{"formula": "one sulfur atom introduced into the amorphous Ti₄₂Si₈N₅₀ structure", "case": "in one cell, at the highest saddle of the easiest endless path, with nearby atoms Ti 2.15, Ti 2.33, Ti 2.52 Å away", "xc": "r2SCAN", "remark": "a learned potential made the glass", "Bader charge of S [e]": -1.15, "rough partial volume of S [Å³]": 17.0, "largest displacement of a host atom (one of N) [Å]": 1.39}
{"formula": "wurtzite AlN", "sg": "P63mc", "case": "B on Al's site next to S on N's site, charge +1, atom: S with 1 B at 2.06 Å and 3 Al at 2.23 to 2.26 Å, part of the defect", "xc": "r2SCAN", "Bader charge of S (ground state) [e]": -1.57}
{"formula": "Ta2N", "sg": "P-31m", "case": "S migration by the interstitial mechanism, at rest S takes a site of N and pushes that atom out, at the highest saddle for diffusion within the (001) plane, S next to 6 Ta and 2 N, host Ta displaced off the lattice sites", "xc": "r2SCAN", "Bader charge of S [e]": -1.24, "Bader volume of S [Å³]": 15.2}
{"formula": "zinc-blende ZnS", "sg": "F-43m", "case": "vacancy of Zn next to a vacancy of Zn, charge -2, atom: S with 3 Zn at 2.25 to 2.28 Å, 2.2 Å from the defect", "xc": "r2SCAN", "Bader charge of S (ground state) [e]": -0.90, "change in the Bader charge of S (from the perfect crystal) [e]": 0.04}
{"formula": "dititanium nitride", "sg": "P4₂/mnm", "case": "S hopping between interstitial positions, at rest S takes a site of N and pushes that atom out, at the highest saddle for diffusion along [001], S next to 8 Ti and 4 N", "xc": "r2SCAN", "Bader charge of S [e]": -1.39, "Bader volume of S [Å³]": 16.9}
{"formula": "2H-tungsten disulphide", "case": "Nb–vacancy defect pair (Nb_W–Vac_W), 2H polytype, at the measured lattice, charge -1", "xc": "r2SCAN", "Bader charge of S (one atom 3.7 Å from the defect's centre, the higher in value of 2 sorts there) [e]": -0.61, "Bader charge of W (one atom 4.1 Å from the defect's centre) [e]": 1.47, "Bader charge of W (one atom 4.2 Å from the defect's centre, the lower in value of 2 sorts there) [e]": 1.34, "Bader charge of W (one atom 4.2 Å from the defect's centre, the higher in value of 2 sorts there) [e]": 1.46, "Bader charge of W (one atom 4.7 Å from the defect's centre, the lower in value of 2 sorts there) [e]": 1.34, "Bader charge of W (one atom 4.7 Å from the defect's centre, the higher in value of 2 sorts there) [e]": 1.46}